DFT results

Compound & Space group & Method & Pt 5d orbital occupancy per atom & Barycentre of the filled part of the Pt 5d band referenced to the valence band edge Ev [eV] & Se 4p orbital occupancy per atom & Barycentre of the filled part of the Se 4p band referenced to the valence band edge Ev [eV] & Br 4p orbital occupancy per atom & Barycentre of the filled part of the Br 4p band referenced to the valence band edge Ev [eV] \\
\hline
monoclinic PtSe2Br2 & C2/m & r²SCAN+rVV10 & 8.4 & -4.07 & 4.0 & -3.87 & 5.3 & -2.20 \\